Simulation summary

the aqueous reaction NH2OH + H16O2Si10 (SMILES O[Si]1(O)[SiH]2[SiH2][SiH]3[SiH2][SiH]([SiH2]2)[SiH2][SiH]1[SiH2]3) → H19NO3Si10 (SMILES NO[Si](O)(O)[SiH]1[SiH2][SiH]2[SiH2][SiH2][SiH2][SiH]([SiH2]2)[SiH2]1) (undissociated molecules at 1 mol/L in pure water, no explicit solvent) was studied in ωB97M-V/C-PCM//B3LYP-D4 (remark: checked against only a few measurements), where its Gibbs energy of reaction at 25 °C equals -64.5 kJ/mol.
the reaction of SiF₃(SiH₂SiH₃) with H₂O₂ in water to give SiF₃(OSiH₂SiH₃) and H₂O (undissociated molecules at 1 mol/L in pure water, no explicit solvent) was studied in PBE0-D3(BJ)/SMD//B3LYP-D4 (remark: checked against only a few measurements), where its Gibbs energy of reaction at 25 °C equals -501.7 kJ/mol.
the reaction of SiF₃(CH₂CH₃) with HF in water to give CH₃(CH₃) and SiF₄ (undissociated molecules at 1 mol/L in pure water, no explicit solvent) was studied in ωB97M-V/SMD//B3LYP-D4 (remark: checked against only a few measurements; the continuum hydrates HF too weakly), where its Gibbs energy of reaction at 25 °C equals -101.2 kJ/mol and its electronic energy of reaction equals -98.8 kJ/mol.
Within PBE0-D3(BJ)/SMD//B3LYP-D4, the reaction of S(O)₂(OH)(OOH) with SiH₃(GeH₃) in water to give H₂SO₄ and GeH₂(OH)(SiH₃) (undissociated molecules at 1 mol/L in pure water, no explicit solvent) (remark: checked against only a few measurements) is found to have a Gibbs energy of reaction at 25 °C of -368.1 kJ/mol.
the reaction of H₂O with AlCl₂(PH₂)(H₂O) in water to give PH₃ and AlCl₂(OH)(H₂O) (undissociated molecules at 1 mol/L in pure water, no explicit solvent) was studied in ωB97M-V/SMD//B3LYP-D4 (remark: checked against only a few measurements), where its Gibbs energy of reaction at 25 °C equals -90.6 kJ/mol and its electronic energy of reaction equals -73.3 kJ/mol.
the aqueous reaction H3PO4 + In(OH)2(OInF2(H2O))(H2O) → P(O)(OH)2(OInF2(H2O)) + In(OH)3(H2O) (undissociated molecules at 1 mol/L in pure water, no explicit solvent) was studied in LC-ωPBE-D3(BJ)/SMD//B3LYP-D4 (remark: checked against only a few measurements), where its Gibbs energy of reaction at 25 °C equals 5.5 kJ/mol.
the aqueous reaction SiF3(CH=CH2) + H2O → CH2(=CH2) + SiF3(OH) (undissociated molecules at 1 mol/L in pure water, no explicit solvent) was studied in LC-ωPBE-D3(BJ)/SMD//B3LYP-D4 (remark: checked against only a few measurements), where its Gibbs energy of reaction at 25 °C equals -87.1 kJ/mol.
the aqueous reaction NH2OH + SiH3(GeH3) → SiH3(ONH2) + GeH4 (undissociated molecules at 1 mol/L in pure water, no explicit solvent) was studied in DLPNO-CCSD(T)/CBS//B3LYP-D4 plus ωB97M-V/SMD solvation (remark: checked against only a few measurements), where its Gibbs energy of reaction at 25 °C equals -55.9 kJ/mol.
the reaction of HF with GeF₂(OH)(SiH₃) in water to give GeF₃(OH) and SiH₄ (undissociated molecules at 1 mol/L in pure water, no explicit solvent) was studied in ωB97M-V/C-PCM//B3LYP-D4 (remark: checked against only a few measurements), where its Gibbs energy of reaction at 25 °C equals -11.9 kJ/mol.
the reaction of SiH₂F(SiH₃) with S(O)₂(OH)(OOH) in water to give SiH₂F(OSiH₃) and H₂SO₄ (undissociated molecules at 1 mol/L in pure water, no explicit solvent) was studied in DLPNO-CCSD(T)/CBS//B3LYP-D4 plus ωB97M-V/SMD solvation (remark: checked against only a few measurements), where its Gibbs energy of reaction at 25 °C equals -566.1 kJ/mol.
Within LC-ωPBE-D3(BJ)/SMD//B3LYP-D4, the aqueous reaction NH2OH + H16Si10 (SMILES [SiH2]1[SiH]2[SiH2][SiH]3[SiH2][SiH]1[SiH2][SiH]([SiH2]2)[SiH2]3) → H19NOSi10 (SMILES NO[SiH2][SiH]1[SiH2][SiH]2[SiH2][SiH2][SiH2][SiH]([SiH2]1)[SiH2]2) (undissociated molecules at 1 mol/L in pure water, no explicit solvent) (remark: checked against only a few measurements) is found to have a Gibbs energy of reaction at 25 °C of -4.9 kJ/mol.
Within DLPNO-CCSD(T)/CBS//B3LYP-D4 plus ωB97M-V/SMD solvation, the reaction of CH₃C(O)OOH with Si(OH)(GeH₃)₂(SiH₃) in water to give CH₃COOH and Si(OH)(GeH₃)(SiH₃)(OGeH₃) (undissociated molecules at 1 mol/L in pure water, no explicit solvent) (remark: checked against only a few measurements) is found to have a Gibbs energy of reaction at 25 °C of -450.9 kJ/mol.
Within ωB97M-V/SMD//B3LYP-D4, the reaction of Br₂ with Zn(OH)(SeH)(H₂O)₂ in water to give ZnBr(OH)(H₂O)₂ and SeHBr (undissociated molecules at 1 mol/L in pure water, no explicit solvent) (remark: checked against only a few measurements) is found to have a Gibbs energy of reaction at 25 °C of -122.8 kJ/mol and an electronic energy of reaction of -121.9 kJ/mol.
the reaction of H₂O₂ with Ge(OH)(OGeH₃)₃ in water to give Ge(OH)(OOH)(OGeH₃)₂ and GeH₃(OH) (undissociated molecules at 1 mol/L in pure water, no explicit solvent) was studied in PBE0-D3(BJ)/SMD//B3LYP-D4 (remark: checked against only a few measurements), where its Gibbs energy of reaction at 25 °C equals 16.4 kJ/mol.
Within ωB97M-V/C-PCM//B3LYP-D4, the process HF + Al(NH₂)₂(NH₃)(NHAl(NH₂)₂(NH₃)) → AlF(NH₂)₂(NH₃) + Al(NH₂)₃(NH₃) in the aqueous phase (undissociated molecules at 1 mol/L in pure water, no explicit solvent) (remark: checked against only a few measurements) is found to have a Gibbs energy of reaction at 25 °C of -116.4 kJ/mol.
Within PBE0-D3(BJ)/SMD//B3LYP-D4, the reaction of Si(NH₂)₂(NHSiH₃)₂ with H₂O₂ in water to give NH₃ and Si(NH₂)(OOH)(NHSiH₃)₂ (undissociated molecules at 1 mol/L in pure water, no explicit solvent) (remark: checked against only a few measurements) is found to have a Gibbs energy of reaction at 25 °C of -30.9 kJ/mol.
the process H₂O₂ + Sn(OH)₃(OSnF(OH)₂) → SnF(OH)₂(OOH) + Sn(OH)₄ in the aqueous phase (undissociated molecules at 1 mol/L in pure water, no explicit solvent) was studied in DLPNO-CCSD(T)/CBS//B3LYP-D4 plus ωB97M-V/SMD solvation (remark: checked against only a few measurements), where its Gibbs energy of reaction at 25 °C equals 22.3 kJ/mol.
the reaction of H₃PO₄ with Si(OH)₃(OGeF₃) in water to give P(O)(OH)₂(OGeF₃) and Si(OH)₄ (undissociated molecules at 1 mol/L in pure water, no explicit solvent) was studied in ωB97M-V/SMD//B3LYP-D4 (remark: checked against only a few measurements), where its Gibbs energy of reaction at 25 °C equals 16.5 kJ/mol and its electronic energy of reaction equals 17.9 kJ/mol.
the reaction between H₂O₂ and Ga(OH)₂(NHGaF₂(H₂O))(H₂O) in water yielding GaF₂(OOH)(H₂O) and Ga(OH)₂(NH₂)(H₂O) (undissociated molecules at 1 mol/L in pure water, no explicit solvent) was studied in ωB97M-V/C-PCM//B3LYP-D4 (remark: checked against only a few measurements), where its Gibbs energy of reaction at 25 °C equals 19.4 kJ/mol.
Within ωB97M-V/C-PCM//B3LYP-D4, the aqueous reaction HF + Si(OH)3(Ge(SiH3)3) → SiF(OH)3 + GeH(SiH3)3 (undissociated molecules at 1 mol/L in pure water, no explicit solvent) (remark: checked against only a few measurements) is found to have a Gibbs energy of reaction at 25 °C of -135.0 kJ/mol.
the aqueous reaction Si(OH)2(OSiH3)(C(CH3)3) + H3PO4 → Si(OH)2(C(CH3)3)(OP(O)(OH)2) + SiH3(OH) (undissociated molecules at 1 mol/L in pure water, no explicit solvent) was studied in DLPNO-CCSD(T)/CBS//B3LYP-D4 plus ωB97M-V/SMD solvation (remark: checked against only a few measurements), where its Gibbs energy of reaction at 25 °C equals 8.3 kJ/mol.
the reaction of HF with Hf(OH)₃(NH₂) in water to give NH₃ and HfF(OH)₃ (undissociated molecules at 1 mol/L in pure water, no explicit solvent) was studied in PBE0-D3(BJ)/SMD//B3LYP-D4 (remark: checked against only a few measurements; the continuum hydrates HF too weakly), where its Gibbs energy of reaction at 25 °C equals -122.3 kJ/mol.
the reaction of HOCl with SiH₂(OH)(PH₂) in water to give HCl and SiH₂(OH)(OPH₂) (undissociated molecules at 1 mol/L in pure water, no explicit solvent) was studied in LC-ωPBE-D3(BJ)/SMD//B3LYP-D4 (remark: checked against only a few measurements), where its Gibbs energy of reaction at 25 °C equals -309.0 kJ/mol.
Within r2SCAN-D4/SMD//B3LYP-D4, the reaction of CH₃C(O)OOH with SiH₃(CH₃) in water to give CH₃COOH and SiH₂(OH)(CH₃) (undissociated molecules at 1 mol/L in pure water, no explicit solvent) (remark: checked against only a few measurements) is found to have a Gibbs energy of reaction at 25 °C of -413.1 kJ/mol.